First-principles data

## TiRhPtAu (space group I-4m2), Ga substituting for Au, 1 in 8
vdW-DF-cx results
electronic density of states near the Fermi level (within about 0.4 eV): 0.544 states/eV per atom

## Mg11YCu (space group C2/m)
HSE06 results
electronic density of states near the Fermi level (within about 0.4 eV): 0.370 states/eV per atom

## triclinic Al$_{3}$Ag$_{4}$ (space group P1), neutral Ag vacancy (V$_{Ag}$) (site 3 of 4), 28-atom cell
LDA results
electronic density of states near the Fermi level (within about 0.4 eV): 0.309 states/eV per atom

## orthorhombic InAlAu$_{2}$Ti$_{2}$ (space group Amm2)
WC results
remark: doubtful: the average over energy may be far from the value at the Fermi level itself, and can even change the other way
electronic density of states near the Fermi level (within about 0.4 eV): 0.893 states/eV per atom

## tetragonal CuNi$_{8}$ (space group I4/mmm)
LDA results
electronic density of states near the Fermi level (within about 0.4 eV): 1.628 states/eV per atom
spin polarization P close to the Fermi level: -52.37 %
largest on-site spin moment: 0.564 μB

## tetragonal FeYC (space group P4$_{2}$/mmc), neutral Y vacancy (V$_{Y}$), 24-atom cell
TM results
electronic density of states near the Fermi level (within about 0.4 eV): 0.630 states/eV per atom
spin polarization P close to the Fermi level: -34.15 %
total spin magnetic moment of the cell: 12.79 μB
largest on-site spin moment: 2.269 μB

## monoclinic GaLa$_{3}$O (space group C2/m), neutral O vacancy (V$_{O}$), 30-atom cell
PBEsol results
electronic density of states near the Fermi level (within about 0.4 eV): 0.985 states/eV per atom

## hexagonal Co$_{6}$BGe$_{2}$ (space group P-62m)
r2SCAN results
electronic density of states near the Fermi level (within about 0.4 eV): 0.817 states/eV per atom
spin polarization P close to the Fermi level: -71.63 %
largest on-site spin moment: 1.349 μB

## cubic Mn$_{4}$C (space group Pm-3m)
BEEF-vdW results
electronic density of states near the Fermi level (within about 0.4 eV): 1.375 states/eV per atom
spin polarization P close to the Fermi level: 28.05 %
largest on-site spin moment: 3.282 μB

## Ba4CaAl5Sn (space group P-6m2), Bi substituting for Sn, 1 in 4
HISS results
electronic density of states near the Fermi level (within about 0.4 eV): 0.207 states/eV per atom

## Sc4AgCu2Zn (space group R-3m), Pt substituting for Cu, 1 in 8
HSE06 results
electronic density of states near the Fermi level (within about 0.4 eV): 0.569 states/eV per atom

## rhombohedral Mn$_{3}$CrS$_{6}$ (space group R-3), neutral Mn vacancy (V$_{Mn}$) (site 2 of 2), 30-atom cell
r2SCAN results
electronic density of states near the Fermi level (within about 0.4 eV): 0.402 states/eV per atom
spin polarization P close to the Fermi level: 49.88 %
total spin magnetic moment of the cell: 19.93 μB
largest on-site spin moment: 3.498 μB